Zn2GeSiP4 (#82) by HSE06 -> calculated energy gap 1.9 eV
TbS2H (#11) by HSE06 (remark: 4f levels left out) -> calculated energy gap 3.0 eV
PbCl2-type ThS2 by HSE06 -> calculated energy gap 1.7 eV
HfLaSbO6 (#149) by HSE06 -> calculated energy gap 5.3 eV
CdCaF4 (#123) by HSE06 -> calculated energy gap 6.4 eV
Mn2Ba2P2O (#194) by HSE06 -> calculated energy gap 1.7 eV
orthorhombic MgSiN2 by HSE06 -> calculated energy gap 5.6 eV [expt.: band gap = 5.6 eV (X-ray emission and absorption)]
Cu2GeSeS2 (#44) by HSE06 -> calculated energy gap 0.7 eV
NiNb2O10Se2 (#2) by r2SCAN+U -> calculated energy gap 3.2 eV
CuLaBaTe3 (#62) by DD-r2SCANH with spin-orbit coupling -> calculated energy gap 1.5 eV
MgZnS2 (Pna21) by HSE06 -> calculated energy gap 4.1 eV
In4Se3 (#58) by r2SCAN -> calculated energy gap 0.5 eV [expt.: band gap = 0.65 eV (approximate)]